{"compound": "gallium phosphide", "system": "Ga-site Hf, charge 0, spin 1/2, about D2 symmetry, nucleus: Ga with 4 P at 2.35 to 2.36 Å, 3.9 Å from the atom with the most spin, mean of 4 alike, the higher in isotropic coupling's size of 2 such", "method": "HSE", "integrated spin magnetization in the atom's Voronoi volume [electrons]": 0.011, "s-orbital spin population in the atom's PAW sphere [electrons]": 0.006, "p contribution to the site's PAW-sphere spin magnetisation [electrons]": 0.004}
{"compound": "chlorine-passivated Si0.5Ge0.5(100)-2×1 surface (one Cl on each dimer atom)", "system": "Ru atom (in O3Ru; bonded to 3 O, and to Ge of the surface) of reacted RuO4 (split into O2Ru (on Ge and Si), O (on Ge and Si) and O (on Si)), coverage 0.82 per nm²", "method": "r²SCAN ΔSCF on r²SCAN+rVV10 geometries", "remark": "not checked against measurements; one random arrangement of the alloy; other products may be lower; less sure, as electrons probably drifted into a level that the hole pulls down; less sure for a transition metal in a compound", "Ru 3d5/2 BE shift from Ru with 4 bonded O neighbors in RuO4 vapor [eV]": -8.32, "final-state contribution to the Ru 3d5/2 core-level shift relative to Ru bonded to 4 O in gas-phase RuO4 [eV]": -3.07}
{"compound": "hydroxylated (0001) surface of wurtzite ZnO with 5.6 bridging OH groups per nm²", "system": "C atom (in CH3Ga; bonded to 3 H and Ga) of the adsorbed product of the step O-H* + O-GaMe2* → (O)2GaMe* + CH4 (earlier: GaMe3 binds at O-H and loses Me as CH4), coverage 0.92 per nm²", "method": "r²SCAN+rVV10", "remark": "the slab has an unscreened polarization field; the product may have lower forms", "bond length d(C-H) [angstrom]": 1.09, "bond length d(C-Ga) [angstrom]": 1.95, "vertical distance above the highest heavy atom of the adsorbate-free surface [angstrom]": 3.0}
{"compound": "GeSe in the amorphous state", "system": "reaction Ge-Ge + H2 → Ge-H + H-Ge of one molecule with one Ge-Ge bond, at one 2.5 Å bond picked for a low product, with the attacked Ge bonded to 3 Se and 1 Ge, and the leaving Ge to 4 Ge at angles of 82°, 107° and 112° to the bond", "method": "rev-vdW-DF2 on r²SCAN+rVV10 geometries", "remark": "the same calculation in r2SCAN+rVV10 missed its lab check on reaction energies; a learned potential made the glass", "E(product) − E(empty glass) − E(free molecule) [eV]": 0.40}
{"compound": "wurtzite AlN", "space_group": "P63mc", "system": "Cr on Al's site, charge +2, spin 1/2, about Cs symmetry, nucleus: Cr with 4 N at 1.79 to 1.81 Å, part of the defect and with the most spin", "method": "PBEsol on HSE06 geometries", "integrated spin magnetization in the atom's Voronoi volume [electrons]": 0.949}
{"compound": "hydrated F⁻ cleaving the Si-Si bond of SiH3-SiH3, a cluster model of silicon", "system": "2 further explicit waters, etchant at 1 mol/L, associative path", "method": "B3LYP-D4/C-PCM", "remark": "this method missed its lab check; rough, as its top isn't a saddle", "Gibbs free energy rise ΔG (25 °C, between the two barrier-defining points of ωB97M-V) [kJ mol⁻¹]": 97.9}
{"compound": "germanium", "system": "Ti interstitial defect, at the measured lattice, charge +1, spin 3/2, about Td symmetry, nucleus: Ge with 4 Ge at 2.45 Å, 6.19 Å from the atom with the most spin, mean of 12 alike", "method": "DD-PBE0 on HSE06 geometries", "integrated spin magnetization in the atom's Voronoi volume [electrons]": 0.005}
{"compound": "Si3H8* → SiH3SiHSiH3* + H* step on Si-terminated NiSi2(111) at a CH2CHCH2 precoverage of 5.2 nm⁻²", "system": "1.15 nm² cell", "method": "r²SCAN+rVV10//rev-vdW-DF2", "remark": "the same calculation in rev-vdW-DF2 missed its lab check on clean surfaces' barriers; the layer has a lower arrangement that the search missed; the surface itself rearranges; the layer rearranges into a lower form than its reference; the search may have missed a lower arrangement of the layer; the barrier may be too low, as DFT didn't follow the whole path", "apparent activation energy relative to the gas-phase reactant [eV]": 0.78}
{"compound": "sinoite (disilicon dinitride oxide)", "system": "O-on-N antisite paired with Si-site B, charge +1, spin 1/2, about C1 symmetry, nucleus: B with 1 O at 1.35 Å and 2 N at 1.44 to 1.55 Å, part of the defect, 1.55 Å from the atom with the most spin", "method": "HSE", "remark": "in a test radical the isotropic part was over 25% off the all-electron value", "boron-11 hyperfine tensor eigenvalue closest to zero [MHz]": -16.7, "middle ¹¹B hyperfine tensor eigenvalue (ordered by magnitude) [MHz]": -23.5, "principal ¹¹B hyperfine coupling constant with the largest absolute value [MHz]": -26.7, "core spin-polarisation contribution to the ¹¹B Fermi contact term [MHz]": 1.95}
{"compound": "the gas-phase ligand exchange Pt(CH2CHCH2)2 + SiCl(CH3)3 → Pt(CH2CHCH2)Cl + Si(CH2CHCH2)(CH3)3", "method": "PW6B95-D3(BJ)//ωB97X-D3(BJ)", "remark": "not checked against measurements", "H(products) − H(reactants) at 298 K [kJ mol⁻¹]": 86.4}
{"compound": "substitutional Cl at the O site in amorphous InGaZnO4", "system": "at an O site originally bonded to Ga at 1.83 Å, Zn at 1.93 Å, Zn at 1.96 Å", "method": "HSE06 (relaxed in HSE06)", "remark": "a learned potential made the glass; not checked against measurements; one site in one model; includes a lasting rearrangement of the glass", "O vacancy filling energy relative to ½Cl2 (q = 0 empty, q = +1 filled, EF at the CBM, negative if exothermic) [eV]": -3.16, "O vacancy filling energy relative to ½Cl2 (q = +2 empty, q = +1 filled, EF at the CBM, negative if exothermic) [eV]": -2.65}
{"compound": "Si on Ga's site with added H near the interface of pseudomorphic Al0.25Ga0.75N on GaN(0001)", "system": "3.6 Å into the GaN from interface 1, the Ga face, (0001), of GaN against Al0.25Ga0.75N", "method": "HSE", "remark": "one site in one model; one charge is only metastable; the passivant doesn't stay bonded at the defect; this method missed its lab check", "thermodynamic charge transition level ε(+2/+1) referenced to the GaN valence band maximum [eV]": 3.46}